Within PBE0-D3(BJ)/SMD//B3LYP-D4, the aqueous TaO(OH)2-OTaO(OH)2 + HF reaction (Ta–O cleavage, Ta2O5 cluster model) (3 additional explicit waters, etchant concentration 1 mol/L, via initial coordination of the entering group to the metal) (remark: this method missed its lab check; includes the metal's uptake of water; the metal may hold too few waters; forms with a further bridge, which can be much lower, were left out) is found to have a Gibbs free energy change from the separated reactants to the product complex at 25 °C of -64.7 kJ/mol.
Within r²SCAN-D4/SMD//B3LYP-D4, the aqueous hydrolysis of the Si-N bond of Si(OH)3-NHSiH3 (Si3N4 cluster model) assisted by ethylenediamine (EDA) (3 added explicit waters, c(etchant) = 1 mol/L, along the associative path) (remark: this method missed its lab check) is found to have a Gibbs free energy change from the separated reactants to the product complex at 25 °C of -23.4 kJ/mol.
the aqueous cleavage of the Si-F bond of Si(OH)2F-F by acid hydrolysis with H3O⁺ (3 further explicit waters, etchant at 1 mol/L, associative path) was studied in PBE0-D3(BJ)/SMD//B3LYP-D4 (remark: this method missed its lab check; probably too high, as the hydronium must stay beside the bond), where its Gibbs free energy change from the separated reactants to the product complex at 25 °C equals 53.5 kJ/mol.
Within LC-ωPBE-D3(BJ)/SMD//B3LYP-D4, SiH(SiH3)2-SiH3 + H2O (aqueous Si–Si cleavage assisted by H2NCH2CH2NH2, Si cluster model) (3 added explicit waters, c(etchant) = 1 mol/L, along the associative path) (remark: this method missed its lab check) is found to have a Gibbs free energy change from the separated reactants to the product complex at 25 °C of -25.3 kJ/mol.
the aqueous cleavage of the Si-H bond of Si(NH2)3-H (a cluster model of hydrogen-rich nitride or polysilazane) by OH⁻ (3 added explicit waters, c(etchant) = 1 mol/L, along the associative path) was studied in ωB97M-V/SMD//B3LYP-D4 (remark: this method missed its lab check), where its Gibbs free energy change from the separated reactants to the product complex at 25 °C equals -75.9 kJ/mol.
Within ωB97M-V/SMD//B3LYP-D4, the aqueous cleavage of the Si-Si bond of SiH(OH)-SiH2 in the ring SiH(OH)(SiH2)3 (a cluster model of amorphous silicon) by OH⁻ (3 added explicit waters, c(etchant) = 1 mol/L, along the associative path) (remark: this method missed its lab check) is found to have a Gibbs free energy change from the separated reactants to the product complex at 25 °C of -151.1 kJ/mol.
Within LC-ωPBE-D3(BJ)/SMD//B3LYP-D4, the Si–O cleavage reaction of Si(OH)3-OH with HF2⁻ (solvent: water) (3 added explicit waters, c(etchant) = 1 mol/L, along the associative path) (remark: this method missed its lab check) is found to have a Gibbs free energy change from the separated reactants to the product complex at 25 °C of 5.4 kJ/mol.
Within LC-ωPBE-D3(BJ)/SMD//B3LYP-D4, the aqueous cleavage of the Al-O bond of Al(OH)2(H2O)-OSi(OH)3 (a cluster model of a silicate of Al) by NH2OH (by its O) (3 additional explicit waters, etchant concentration 1 mol/L, via initial coordination of the entering group to the metal) (remark: this method missed its lab check; includes the metal's uptake of water; the metal may hold too few waters; forms with a further bridge, which can be much lower, were left out) is found to have a Gibbs free energy change from the separated reactants to the product complex at 25 °C of -8.6 kJ/mol.
the aqueous cleavage of the Si-N bond of Si(NH2)2F-NHSiH3 (a cluster model of silicon nitride) by NH2OH (by its O) (3 added explicit waters, c(etchant) = 1 mol/L, along the associative path) was studied in ωB97M-V/C-PCM//B3LYP-D4 (remark: this method missed its lab check), where its Gibbs free energy change from the separated reactants to the product complex at 25 °C equals -20.0 kJ/mol.
the reaction of Si(NHSiH3)2F-NHSiH3 (SiN cluster model) with liquid water to break the Si-N bond (3 additional explicit water molecules, pure water, associative mechanism) was studied in ωB97M-V/SMD//B3LYP-D4 (remark: this method missed its lab check), where its Gibbs free energy change from the separated reactants to the product complex at 25 °C equals -24.2 kJ/mol.
Within LC-ωPBE-D3(BJ)/SMD//B3LYP-D4, the aqueous InCl2(H2O)-PH2 + HF reaction (In–P cleavage, InP cluster model) (3 additional explicit waters, etchant concentration 1 mol/L, via initial coordination of the entering group to the metal) (remark: this method missed its lab check; includes the metal's uptake of water; the metal may hold too few waters) is found to have a Gibbs free energy change from the separated reactants to the product complex at 25 °C of 2.5 kJ/mol.
the cleavage of the Si–O bond in the Hf silicate model cluster Si(OH)3-OHf(OH)3 by aqueous HF (3 added explicit waters, c(etchant) = 1 mol/L, along the associative path) was studied in ωB97M-V/SMD//B3LYP-D4 (remark: this method missed its lab check; includes the metal's uptake of water; the metal may hold too few waters; forms with a further bridge, which can be much lower, were left out), where its Gibbs free energy change from the separated reactants to the product complex at 25 °C equals -38.3 kJ/mol.
Within r²SCAN-D4/SMD//B3LYP-D4, the aqueous cleavage of the Si-N bond of Si(NH2)3-NHSi(NH2)3 (a cluster model of silicon nitride) by water (3 further explicit waters, in pure water, associative path) (remark: this method missed its lab check) is found to have a Gibbs free energy change from the separated reactants to the product complex at 25 °C of -66.1 kJ/mol.
Within r²SCAN-D4/SMD//B3LYP-D4, borosilicate glass Si-O scission by OH⁻ (aqueous, cluster model SiF3-OB(OH)2) (3 added explicit waters, c(etchant) = 1 mol/L, along the associative path) (remark: this method missed its lab check) is found to have a Gibbs free energy change from the separated reactants to the product complex at 25 °C of -83.0 kJ/mol.
Si–O bond scission in aqueous Si(OSiH3)(OH)F-OSiH3, a molecular model of SiO2, by H2O with the aid of H3PO4 (3 added explicit waters, c(etchant) = 1 mol/L, along the associative path) was studied in ωB97M-V/SMD//B3LYP-D4 (remark: this method missed its lab check), where its Gibbs free energy change from the separated reactants to the product complex at 25 °C equals 28.7 kJ/mol.
Within r²SCAN-D4/SMD//B3LYP-D4, the aqueous cleavage of the Si-O bond of SiF3-OSi(OH)3 (a cluster model of SiO2) by water (helped by H2SO4) (3 further explicit waters, etchant at 1 mol/L, its parts already together, associative path) (remark: this method missed its lab check) is found to have a Gibbs free energy change from the separated reactants to the product complex at 25 °C of 30.1 kJ/mol.